Computed values

Q: What does optPBE-vdW give for Pt2PdNi6 (100) in P4_2/mnm, tetragonal (7.7-Å-thick slab)?
A: The work function Φ is 4.98 eV.

Task: estimate the vdW-DF-cx result for the Cl_S defect (site 2 of 2) in BaHf4S8 in R-3m, rhombohedral (substitution level 1/16).
Answer: electronic DOS in a window of about ±0.4 eV centered on the Fermi energy 0.364 states/eV per atom

Q: What does r²SCAN+D3(BJ) give for the P_Se defect (next to 3 Zr) in ZrPtSe2Te2 in P3m1, trigonal (substitution level 1/8)?
A: The a is 3.871 Å, the c lattice constant is 11.63 Å, the ⟨d_NN⟩ (dopant site, 3-fold coordination) is 2.553 Å and the relative change in mean atomic volume is -2.108 %.

Task: estimate the optB88-vdW result for Fe2CrO5 in C2/c, monoclinic.
Answer: electronic DOS in a window of about ±0.4 eV centered on the Fermi energy 0.687 states/eV per atom and max. atomic spin moment m_s 2.155 μ_B

Q: What does PBEsol give for Sc3PtGa2Al3 in P-62m, hexagonal?
A: The electronic DOS in a window of about ±0.4 eV centered on the Fermi energy is 0.293 states/eV per atom.

Q: What does r²SCAN+SOC give for Ta4W3Mo4 (110) in C2/m, monoclinic (13.3-Å-thick slab) (remark: doubtful: it includes the strain energy of another functional's geometry)?
A: The surface formation energy is 3.22 J/m².

Task: estimate the PBEsol result for NaGdSe2 (11-20) in R-3m, rhombohedral (6.2-Å-thick slab).
Answer: electron affinity χ 3.69 eV

Task: estimate the rev-vdW-DF2 result for the (11-20) surface of Ca4N2BrI in R-3m (9.3 Å film).
Answer: valence band maximum below the vacuum level 3.70 eV

Task: estimate the EAM (force field) result for CoAg2Al2 in R3m.
Answer: VRH shear modulus G 39.54 GPa, VRH Young's modulus 106.9 GPa, second-order elastic constant C11 197.4 GPa, second-order elastic constant C12 100.7 GPa, second-order elastic constant C13 82.96 GPa and second-order elastic constant C33 164.1 GPa

Q: What does TM give for the neutral V_Te defect (site 3 of 5) in Hf3Sn2Se5Te5 in P1, triclinic (30 atoms per supercell, pure elements as reference) (remark: doubtful: it includes the strain energy of another functional's geometry)?
A: The E_form is 2.42 eV.

Task: estimate the HSE06 result for La2YCu3O6 (110) in C2/m, monoclinic (10.8-Å-thick slab).
Answer: theoretical bandgap 3.61 eV

Task: estimate the BEEF-vdW result for BaSrBiAt in R3m, rhombohedral.
Answer: theoretical width of the largest electronic gap close to E_F 1.014 eV and theoretical energy of the lowest unoccupied state relative to the highest occupied state 1.014 eV

Q: What does HSE06 give for the (100) surface of ScSeS in P21 (3.7 Å film) (remark: doubtful: the cell's symmetry or starting geometry may have kept it from a lower structure)?
A: The theoretical bandgap is 0.00 eV.

Q: What does PBEsol give for Mg4Au2Sn in R-3m?
A: The bulk modulus is 61 GPa.

Experimentally, Ga0.75Al0.25As (alloy, F-43m) has a band gap of 1.81 eV (film, 300 K, direct, reflectivity).
Q: What does HSE06 give for the Ge_As defect (next to 2 Al and 2 Ga) in Ga3AlAs4 in P-4m2, tetragonal (substitution level 1/16)?
A: The theoretical width of the largest electronic gap close to E_F is 1.393 eV and the theoretical energy of the lowest unoccupied state relative to the highest occupied state is 0.000 eV.

Q: What does MS-B86bl give for CaMnF6 in Fm-3m, cubic (remark: doubtful: it includes the strain energy of another functional's geometry)?
A: The heat of formation is -2.92 eV/atom.

Q: What does LDA give for Ga2Al3As3Sb2 (100) in Imm2, orthorhombic (4.1-Å-thick slab) (remark: doubtful: it includes the strain energy of another functional's geometry)?
A: The surface formation energy is 0.65 J/m².

Q: What does PET-OMat-S (machine-learned potential) give for the Zr_Zn defect in wurtzite zinc selenide (substitution level 1/24)?
A: The substitutional energy is 0.82 eV.

Q: What does LDA give for the Sb_S defect (site 3 of 7) in a sheet of W5S7Se3 (substitution level 1/14)?
A: The net spin magnetisation per cell is 0.989 μ_B and the max. atomic spin moment m_s is 0.212 μ_B.

Task: estimate the r2SCAN result for a neutral Nb vacancy (site 2 of 2) in Nb3W4Mo in P4/mmm (32-atom cell).
Answer: electronic DOS in a window of about ±0.4 eV centered on the Fermi energy 0.610 states/eV per atom

Task: estimate the HSE06 result for Ga5P2As2Sb (100) in C2, monoclinic (13.4-Å-thick slab) (remark: doubtful: it includes the strain energy of another functional's geometry).
Answer: surface formation energy 1.04 J/m²

Q: What does PBEsol give for the In_Zn defect (site 3 of 3) in Ca2Zn4Ga3Si in P-4m2, tetragonal (substitution level 1/12)?
A: The substitutional energy is 0.50 eV.

Task: estimate the PBE0 result for the Hg_Cd defect (site 2 of 5) in Cd5ZnS3Te3 in Cm, monoclinic (substitution level 1/15).
Answer: theoretical width of the largest electronic gap close to E_F 2.005 eV and theoretical energy of the lowest unoccupied state relative to the highest occupied state 2.005 eV

Experiment gives bulk In2S3 (β, I41/amd) a smallest direct gap of 2.03 eV (300 K, optical).
Task: estimate the HISS result for a two-dimensional (2D) nanosheet of indium sulfide in Pbam, orthorhombic (layer number N = 1).
Answer: theoretical direct band gap 3.353 eV and harmonic mean of the directional hole effective masses 0.615 m_0